cubic tantalum monocarbide, point defect Rh_Ta, sublattice concentration 1/16 | r2SCAN+SOC (remark: doubtful) | ΔE_sub 4.03 eV
PbCd3S4 (Cm), N substituting for S (next to 3 Cd), 1 in 16 | r²SCAN | ΔE_sub 3.34 eV
LaPdP (P6₃/mmc), point defect Zn_Pd, sublattice concentration 1/8 | PBEsol | ΔE_sub 1.43 eV
InSb₂Se₃ (P3̄m1), point defect Pb_Sb (3-fold site), sublattice concentration 1/12 | PET-OMat-S+D3(BJ) (machine-learned potential) | ΔE_sub 0.34 eV